Calculated properties

When ZnSnCSe [I212121] is calculated with DFT (r2SCAN), the formation energy from the elements is 0.19 eV/atom.
We ran hybrid DFT (HSE06) on orthorhombic RhAg$_{2}$Sc$_{3}$Ge$_{3}$ [Amm2] and found that its formation energy from the elements is -0.78 eV/atom.
We ran DFT (PBEsol) on tetragonal FeLaCN [P4/nmm] and found that its formation energy from the elements is -0.68 eV/atom.
When orthorhombic SnMo$_{2}$V$_{3}$ [Cmmm] is calculated with AM05 (remark: doubtful: it includes the strain energy of another functional's geometry), the formation energy from the elements is -0.06 eV/atom.
When MoRhPt [I4mm] is calculated with r²SCAN+SOC, the formation energy from the elements is -0.26 eV/atom.
When monoclinic Zr$_{3}$Sr$_{2}$O$_{8}$ [C2/m] is calculated with LAK (remark: doubtful: it includes the strain energy of another functional's geometry), the formation energy from the elements is -3.64 eV/atom.
We ran r²SCAN+rVV10+SOC on monoclinic Au$_{4}$Pd$_{3}$Ti$_{2}$ [C2/m] (remark: doubtful: it includes the strain energy of another functional's geometry) and found that its formation energy from the elements is -0.50 eV/atom.
We ran SevenNet-0 (machine-learned potential) on orthorhombic Ni$_{3}$Zr$_{2}$HfMg$_{3}$ [Amm2] (remark: doubtful: it relaxed to a cell whose proportions differ from the given one's by over 8%) and found that its formation energy from the elements is -0.22 eV/atom.
When Pd3Te2 [Cmcm] is calculated with DFT-LDA (remark: doubtful: it includes the strain energy of another functional's geometry), the formation energy from the elements is -0.26 eV/atom.
When AgInSe2 [Pna21] is calculated with optB88-vdW (remark: doubtful: it includes the strain energy of another functional's geometry), the formation energy from the elements is -0.38 eV/atom. Experiment gives AgInSe2 (I-42d) a formation enthalpy of -241.8 kJ/mol, or -0.6265 eV/atom.
When orthorhombic GaZn$_{8}$Ag$_{4}$ [Pmm2] is calculated with DFT (PBEsol), the formation energy from the elements is -0.01 eV/atom.
We ran r²SCAN+SOC on cubic RhKCs$_{2}$F$_{6}$ [Fm$\bar{3}$m] (remark: doubtful: it includes the strain energy of another functional's geometry) and found that its formation energy from the elements is -2.66 eV/atom.
When hexagonal TiZr$_{2}$N [P6$_{3}$/mmc] is calculated with DFT-LDA (remark: doubtful: it includes the strain energy of another functional's geometry), the formation energy from the elements is -1.03 eV/atom.
We ran DFT (PBEsol) on NiAg2Cu4 [Cm] and found that its formation energy from the elements is 0.12 eV/atom.
We ran hybrid DFT (HSE06) on ZrTi2Nb2N5 [I4mm] (remark: doubtful: it includes the strain energy of another functional's geometry) and found that its formation energy from the elements is -1.50 eV/atom.
We ran PET-OMAD-S (machine-learned potential) on monoclinic Sr$_{8}$Te$_{3}$Se$_{3}$ [C2/m] and found that its formation energy from the elements is -1.57 eV/atom.
When an isolated sheet of monoclinic Bi$_{2}$Sb$_{4}$S$_{4}$Te$_{5}$ [Cm] (1L) is calculated with PET-MAD-S 1.6+D3(BJ) (machine-learned potential), the formation energy from the elements is -0.21 eV/atom.
We ran r²SCAN+D3(BJ) on Ca2CuO2Cl2 [I4/mmm] (remark: doubtful: it includes the strain energy of another functional's geometry) and found that its formation energy from the elements is -2.38 eV/atom.
When orthorhombic AlInSe$_{2}$ [Pmn2$_{1}$] is calculated with DFT (r2SCAN) (remark: doubtful: it includes the strain energy of another functional's geometry), the formation energy from the elements is -0.68 eV/atom.
We ran r²SCAN+D4 on AsO2 [Pnma] (remark: doubtful: it includes the strain energy of another functional's geometry) and found that its formation energy from the elements is -1.30 eV/atom. When As2O4 (phase not stated) is measured, the formation enthalpy is -734.8 kJ/mol (298 K).
When Pd12AlCd3 [Im-3m] is calculated with LAK (remark: doubtful: it includes the strain energy of another functional's geometry), the formation energy from the elements is -0.29 eV/atom.
When orthorhombic CdZn$_{4}$Sc$_{6}$Si [Cmmm] is calculated with hybrid DFT (HSE06), the formation energy from the elements is -0.44 eV/atom.
When an isolated sheet of monoclinic AlCoCl$_{6}$ [C2] (1L) is calculated with hybrid DFT (HSE06) (remark: doubtful: it includes the strain energy of another functional's geometry), the formation energy from the elements is -1.23 eV/atom.
When monoclinic RbBS$_{3}$ [P2$_{1}$/c] is calculated with OFR2 (remark: doubtful: it includes the strain energy of another functional's geometry), the formation energy from the elements is -0.82 eV/atom.